DFT results

MgS (#221) by DFT-r2SCAN => net moment 0.12 μB per atom
PbPdF8 (#2) by DFT-r2SCAN => net moment 0.00 μB per atom
TlCrSe2 (#194) by DFT-r2SCAN (remark: the magnetic order is undecided) => net moment 0.75 μB per atom
Li2CN2 (I4/mmm) by DFT-PBE => net moment 0.00 μB per atom
BAsO3 (#146) by DFT-PBE => net moment 0.00 μB per atom
CeTi4Ru5 (#83) by DFT-r2SCAN => net moment 0.00 μB per atom
EuHfO2(PO4) (Fmm2) by DFT-r2SCAN (remark: the magnetic order is undecided) => net moment 0.67 μB per atom
NbPb7S2 (#187) by r2SCAN+rVV10 => net moment 0.00 μB per atom
Ni4CuZn3 (#123) by DFT-r2SCAN => net moment 0.00 μB per atom
ScTi4C4N (#87) by DFT-r2SCAN => net moment 0.00 μB per atom
NaBF4 (P3121) by DFT-PBE => net moment 0.00 μB per atom
K4Ra2SnAs4 (#185) by r2SCAN+rVV10 => net moment 0.00 μB per atom